hydroxylated (101) surface of α-cristobalite SiO2, 4.9 OH nm⁻², all single silanols, reaction O-SiMe2(NMe2)* → O-SiHMe2* + MeN=CH2 (β-hydride elimination; following O-H* + SiMe2(NMe2)2 → O-SiMe2(NMe2)* + HNMe2; the grafted Si is bonded to one O of the surface), 1.63 nm² cell by r²SCAN+rVV10 => d(Si–H) at the TS (bond formed) 1.70 angstrom, TS bond length of the C–H bond that is cleaved 1.98 angstrom, TS bond length of the Si–N bond that is cleaved 1.84 angstrom, minimum possible magnitude of the imaginary frequency at the saddle point 615 cm⁻¹
low-density amorphous InGaZnO4 (5.24 g/cm³), O atom (bonded to 2 In and 1 Ga; 3.11 Å from the defect) at an O vacancy (charge +2; the missing O was bonded to 1 In, 1 Ga and 2 Zn; nearest metals In at 2.3 Å, Zn at 2.4 Å, Zn at 2.5 Å, Ga at 2.8 Å and Zn at 3.4 Å) by HSE06 on r²SCAN geometries (remark: such values missed their lab check; a learned potential made the glass) => ¹⁷O QCC (C_Q) 6.37 MHz